Calculated properties

HSE06 on r²SCAN geometries predicts that anatase TiO2 (I41/amd) containing 1.8×10²¹ cm⁻³ substitutional Ce on Ti sites (6.25% site fraction) (periodic array of neutral dopants, at the undoped r2SCAN lattice, no spin-orbit coupling) (remark: not checked against measurements; other states lie between the host-like edges) has a calculated occupied–unoccupied gap of the doped cell on the sampled k-grid of 3.577 eV.
TASK on r²SCAN geometries predicts that P-4m2 GaAlAs2 with 6.8×10²⁰ C atoms/cm³ occupying 6.25% of the Al positions (ordered alloy, periodic array of neutral dopants, at the undoped r2SCAN lattice, no spin-orbit coupling) (remark: not checked against measurements; a negative gap means that bands overlap) has a calculated occupied–unoccupied gap of the doped cell on the sampled k-grid of -0.029 eV.